First-principles data

Q: What does r²SCAN+U give for Sr6Co5O15 (space group C2) (at 300 K)?
A: The median mean free path of heat-carrying phonons is 5.7 nm, the median phonon group velocity (heat-carrying modes) is 2.9 km/s and the median τ of heat-carrying phonons is 2.9 ps.

Task: estimate the r²SCAN result for Na$_5$AuO$_4$ (space group C2/m, No. 12) (T/K = 300).
Answer: median mean free path of heat-carrying phonons 30 nm, median phonon group velocity (heat-carrying modes) 2.7 km/s and median τ of heat-carrying phonons 11 ps

Q: What does r²SCAN+rVV10 give for CrMo$_2$Se$_4$S$_2$ (space group Pc, No. 7) (T/K = 300)?
A: The median mean free path of heat-carrying phonons is 130 nm, the median phonon group velocity (heat-carrying modes) is 3.0 km/s and the median τ of heat-carrying phonons is 30 ps.

Q: What does r²SCAN give for Ho2Te4O11 (space group C2/c) (at 600 K)?
A: The median mean free path of heat-carrying phonons is 14 nm, the median phonon group velocity (heat-carrying modes) is 2.4 km/s and the median τ of heat-carrying phonons is 5.7 ps.